Simulation summary

Task: estimate the GGA-PBEsol result for SnFe5 in #12.
Answer: lowest q = 0 optical phonon frequency ν_opt (minus sign if imaginary) 129.8 cm⁻¹

Task: estimate the SevenNet-l3i5 (machine-learned potential) result for CrInScF6 in #5.
Answer: lowest q = 0 optical phonon frequency ν_opt (minus sign if imaginary) 60.29 cm⁻¹

Task: estimate the EAM (force field) result for Al3Cu3Ni in #160 (remark: doubtful: it relaxed to a cell whose proportions differ from the given one's by over 8%).
Answer: lowest q = 0 optical phonon frequency ν_opt (minus sign if imaginary) 39.55 cm⁻¹

Task: estimate the PET-OMat-S (machine-learned potential) result for Cu2Ni3Ru in #156.
Answer: lowest q = 0 optical phonon frequency ν_opt (minus sign if imaginary) 63.94 cm⁻¹

Task: estimate the GGA-PBEsol result for Al2InB2As5 in #8.
Answer: lowest q = 0 optical phonon frequency ν_opt (minus sign if imaginary) 46.75 cm⁻¹

Task: estimate the SevenNet-0 (machine-learned potential) result for ScInSe2 in R-3m.
Answer: lowest q = 0 optical phonon frequency ν_opt (minus sign if imaginary) 36.17 cm⁻¹

Q: What does GGA-PBEsol give for BiPdMg4 in #15?
A: The lowest q = 0 optical phonon frequency ν_opt (minus sign if imaginary) is 32.29 cm⁻¹.

Task: estimate the Stillinger-Weber (force field) result for ordered Cd0.8Zn0.2S0.2Te0.8 in #44.
Answer: lowest q = 0 optical phonon frequency ν_opt (minus sign if imaginary) 41.34 cm⁻¹

Task: estimate the GGA-PBEsol result for BaMgAg in P4/nmm.
Answer: lowest q = 0 optical phonon frequency ν_opt (minus sign if imaginary) 54.71 cm⁻¹

Q: What does GGA-PBEsol give for Pd3As2 in #72?
A: The lowest q = 0 optical phonon frequency ν_opt (minus sign if imaginary) is 56.12 cm⁻¹.

Task: estimate the PET-OMat-S (machine-learned potential) result for Pd4LaCaGe2 in #187.
Answer: lowest q = 0 optical phonon frequency ν_opt (minus sign if imaginary) 50.77 cm⁻¹

Q: What does EAM (force field) give for Cu2Ni3Co in #156?
A: The lowest q = 0 optical phonon frequency ν_opt (minus sign if imaginary) is 65.85 cm⁻¹.

Task: estimate the PET-OMat-S (machine-learned potential) result for AuPd2RhMg4 in #166.
Answer: lowest q = 0 optical phonon frequency ν_opt (minus sign if imaginary) 73.13 cm⁻¹

Q: What does GGA-PBEsol give for AuKCl2 in #12?
A: The lowest q = 0 optical phonon frequency ν_opt (minus sign if imaginary) is 79.29 cm⁻¹, the average ε_∞ is 2.430 and the long-wavelength index of refraction (isotropic average) is 1.559.

Task: estimate the rVV10 result for HfSnS4 in C2/c.
Answer: lowest q = 0 optical phonon frequency ν_opt (minus sign if imaginary) 35.79 cm⁻¹

Q: What does r²SCAN give for InGaSSe in Pmn21 (remark: doubtful: it relaxed to a cell whose proportions differ from the given one's by over 8%)?
A: The lowest q = 0 optical phonon frequency ν_opt (minus sign if imaginary) is 45.56 cm⁻¹.

Q: What does GGA-PBEsol give for CuRh6Mg5 in #71?
A: The lowest q = 0 optical phonon frequency ν_opt (minus sign if imaginary) is 60.04 cm⁻¹.

Q: What does PET-OMat-S (machine-learned potential) give for Hf3CoGa3 in C2/m?
A: The lowest q = 0 optical phonon frequency ν_opt (minus sign if imaginary) is 57.15 cm⁻¹.

Q: What does GGA-PBEsol give for Al2BP2As in #119?
A: The lowest q = 0 optical phonon frequency ν_opt (minus sign if imaginary) is 91.96 cm⁻¹.

Q: What does GGA-PBEsol give for ordered Mg0.2Cd0.8S in #119?
A: The lowest q = 0 optical phonon frequency ν_opt (minus sign if imaginary) is 42.20 cm⁻¹.

Task: estimate the r²SCAN result for Co5Fe3 in #156 (remark: doubtful).
Answer: lowest q = 0 optical phonon frequency ν_opt (minus sign if imaginary) -123.1 cm⁻¹

Task: estimate the SevenNet-l3i5 (machine-learned potential) result for Sn4Rh3 in #166.
Answer: lowest q = 0 optical phonon frequency ν_opt (minus sign if imaginary) 63.84 cm⁻¹

Q: What does GGA-PBEsol give for Au3SrSi2 in #12?
A: The lowest q = 0 optical phonon frequency ν_opt (minus sign if imaginary) is 40.80 cm⁻¹.

Q: What does MACE-MPA-0 (machine-learned potential) give for Nb2Zr2C3 in #166?
A: The lowest q = 0 optical phonon frequency ν_opt (minus sign if imaginary) is 87.74 cm⁻¹.

Q: What does GGA-PBEsol give for Sn2BeMgAs4 in #82?
A: The lowest q = 0 optical phonon frequency ν_opt (minus sign if imaginary) is 64.66 cm⁻¹.

Task: estimate the GGA-PBEsol result for NiSrH6 in #166.
Answer: lowest q = 0 optical phonon frequency ν_opt (minus sign if imaginary) 110.9 cm⁻¹

Q: What does EAM (force field) give for Cu4AgCo in #99?
A: The lowest q = 0 optical phonon frequency ν_opt (minus sign if imaginary) is 67.59 cm⁻¹.

Q: What does GGA-PBEsol give for Ag2TeI4 in #87?
A: The lowest q = 0 optical phonon frequency ν_opt (minus sign if imaginary) is 34.38 cm⁻¹, the average ε_∞ is 7.296 and the long-wavelength index of refraction (isotropic average) is 2.701.

Q: What does SevenNet-0 (machine-learned potential) give for Mo4Cr5 in I4/mmm?
A: The lowest q = 0 optical phonon frequency ν_opt (minus sign if imaginary) is 92.96 cm⁻¹.

Q: What does SevenNet-0+D3(BJ) (machine-learned potential) give for RhSeI in #11 (remark: doubtful: it relaxed to a cell whose proportions differ from the given one's by over 8%)?
A: The lowest q = 0 optical phonon frequency ν_opt (minus sign if imaginary) is 52.80 cm⁻¹.

Q: What does GGA-PBEsol give for Zn2BeMgO4 in #121?
A: The lowest q = 0 optical phonon frequency ν_opt (minus sign if imaginary) is 164.6 cm⁻¹, the average ε_∞ is 3.822, the long-wavelength index of refraction (isotropic average) is 1.955 and the signed birefringence (n_ε − n_ω) is 0.003.

Task: estimate the SOGGA result for TlSbO4 in #65.
Answer: lowest q = 0 optical phonon frequency ν_opt (minus sign if imaginary) 20.11 cm⁻¹